Computed values

At the SCAN level, VMoC2 (space group R-3m) shows a calculated band gap of 0.0 eV.